How well do first-principles methods describe β1-K2ThF6?

### Lattice constant a
| source | value | notes |
|---|---|---|
| PBEsol | 6.555 Å | calculated |
| HSE06 | 6.624 Å | calculated |
| r2SCAN | 6.561 Å | calculated |
| measured | 6.565 Å | β1, hexagonal |
| measured | 6.58 Å | β1 |
| measured | 6.579 Å | β1 |

### Density
| source | value | notes |
|---|---|---|
| r2SCAN | 4.95 g/cm³ | calculated |
| PBE0 | 4.84 g/cm³ | calculated |
| r2SCAN+rVV10 | 5.06 g/cm³ | calculated |
| r2SCAN0 | 5 g/cm³ | calculated |
| PBEsol | 4.983 g/cm³ | calculated |
| HSE06 | 4.84 g/cm³ | calculated |
| measured | 4910 kg/m³, or 4.91 g/cm³ | hexagonal |

### Lattice constant c
| source | value | notes |
|---|---|---|
| HSE06 | 3.829 Å | calculated |
| PBEsol | 3.799 Å | calculated |
| r2SCAN | 3.818 Å | calculated |
| measured | 3.82 Å | β1 |
| measured | 3.815 Å | β1, hexagonal |